Crystal  Case  Method  Remark  Result
Ru(0001)-p(2×2)-O (θ = 1/4, hcp sites)  C atom (in C2H5; bonded to 2 H and C, and to 2 Ru of the surface) of the adsorbed product of the step ZnEt2 → ZnEt* + Et*, coverage 0.99 per nm²  PBEsol ΔSCF on r²SCAN+rVV10 geometries  not checked against measurements; the product may have lower forms  core-level C 1s binding-energy shift (relative to C bonded to 3 H and C in gaseous ZnEt2, after adding the adsorbate-free surface's work function) -1.16 eV
Ir(111) with a quarter monolayer of O adsorbed at fcc hollows in a (2×2) pattern  C atom (bonded to H, 2 C and Ru, and to Ir of the surface) of intact adsorbed RuCp2, coverage 0.98 per nm²  r²SCAN ΔSCF on r²SCAN+rVV10 geometries  not checked against measurements; partly dissociated, with a bond stretched by over 18%  core-level C 1s binding-energy shift (relative to C bonded to H, 2 C and Ru in gaseous RuCp2, after adding the adsorbate-free surface's work function) 0.61 eV; initial-state part of the C 1s shift (relative to C bonded to H, 2 C and Ru in gaseous RuCp2, after adding the adsorbate-free surface's work function) 2.78 eV; final-state (screening) part of the C 1s shift (relative to C bonded to H, 2 C and Ru in gaseous RuCp2, after adding the adsorbate-free surface's work function) -2.17 eV
bare, unpassivated (-111) surface of the monoclinic polymorph of HfO2  C atom (in C2H6N; bonded to 3 H and N; C-N 1.46 Å) of reacted SiMe2(NMe2)2 (split into C4H12NSi (on Hf and O) and C2H6N (on Hf)), coverage 0.76 per nm²  PBEsol ΔSCF on r²SCAN+rVV10 geometries  not checked against measurements; other products may be lower  core-level C 1s binding-energy shift (relative to C bonded to 3 H and N in gaseous SiMe2(NMe2)2) -0.83 eV
amorphous Al2O3 with 7.2 OH groups/nm²  C atom (bonded to O and 3 C) of intact adsorbed tBuOH, coverage 0.90 per nm²  PBEsol ΔSCF on r²SCAN+rVV10 geometries  not checked against measurements; one small patch, and a learned potential made the glass; the surface is metastable, as it has a lower form  core-level C 1s binding-energy shift (relative to C bonded to O and 3 C in gaseous tBuOH) 0.52 eV
(101) face of alpha-cristobalite SiO2 with 2.4 O-bound trimethylsilyl groups and 2.4 OH groups per square nanometre  C atom (bonded to 3 H and Al; one of 2 alike) of intact adsorbed AlMe2(OiPr), coverage 0.61 per nm²  PBEsol ΔSCF on r²SCAN+rVV10 geometries  not checked against measurements; one of several forms of this termination  core-level C 1s binding-energy shift (relative to C bonded to 3 H and Al in gaseous AlMe2(OiPr)) -2.20 eV
β-Si3N4(0001) with 6.0 NH2 and 6.0 NH per nm²  C atom (in a molecule with no bond to the surface; bonded to 3 H and C) of intact adsorbed acetic acid, coverage 0.67 per nm²  HSE06 ΔSCF on r²SCAN+rVV10 geometries  not checked against measurements  core-level C 1s binding-energy shift (relative to C bonded to 3 H and C in gaseous AcOH) -1.89 eV
Si(100)-(2×1), with one Cl on each dimer atom  C atom (in C2H6Al; bonded to 3 H and Al; one of 2 alike) of reacted AlMe3 (split into C2H6AlCl (with Cl from the slab, with no bond to the surface) and CH3 (on Si)), coverage 0.85 per nm²  PBEsol ΔSCF on r²SCAN+rVV10 geometries  not checked against measurements; other products may be lower  core-level C 1s binding-energy shift (relative to C bonded to 3 H and Al in gaseous AlMe3) -0.65 eV
InGaZnO4 (amorphous, bare surface)  C atom (bonded to 3 H and Al, and to In of the surface) of intact adsorbed AlMe3, coverage 0.86 per nm²  PBEsol ΔSCF on r²SCAN+rVV10 geometries  not checked against measurements; one small patch, and a learned potential made the glass; at best metastable, as a reacted form is lower  core-level C 1s binding-energy shift (relative to C bonded to 3 H and Al in gaseous AlMe3) 0.06 eV
clean (100) surface of TiN  C atom (bonded to H, O and 2 C) of intact adsorbed AlMe2(OiPr), coverage 0.86 per nm²  PBEsol ΔSCF on r²SCAN+rVV10 geometries  not checked against measurements; the hole is probably overscreened in this small cell  core-level C 1s binding-energy shift (relative to C bonded to H, O and 2 C in gaseous AlMe2(OiPr), after adding the adsorbate-free surface's work function) -1.34 eV
pristine Cu(111)  C atom (in C5H5; bonded to H and 2 C) of the adsorbed product of the step RuCp2 → Ru(C5H5)* + C5H5*, coverage 1.14 per nm²  PBEsol ΔSCF on r²SCAN+rVV10 geometries  not checked against measurements; the product may have lower forms  core-level C 1s binding-energy shift (relative to C bonded to H, 2 C and Ru in gaseous RuCp2, after adding the adsorbate-free surface's work function) -1.01 eV
pristine Co(0001)  C atom (bonded to 3 H and C) of intact adsorbed acetic acid, coverage 1.19 per nm²  RPBE ΔSCF on r²SCAN+rVV10 geometries  not checked against measurements; the hole is probably overscreened in this small cell  core-level C 1s binding-energy shift (relative to C bonded to 3 H and C in gaseous AcOH, after adding the adsorbate-free surface's work function) -0.70 eV
clean (110) surface of RuAl  C atom (in C2H5N; bonded to 2 H and N, and to Ru of the surface) of reacted Ta(NMe2)5 (split into C8H24N4Ta (on Al and Ru), C2H5N (on Al and Ru) and H (on Ru)), coverage 1.00 per nm²  PBEsol ΔSCF on r²SCAN+rVV10 geometries  not checked against measurements; other products may be lower  core-level C 1s binding-energy shift (relative to C bonded to 3 H and N in gaseous Ta(NMe2)5, after adding the adsorbate-free surface's work function) -0.82 eV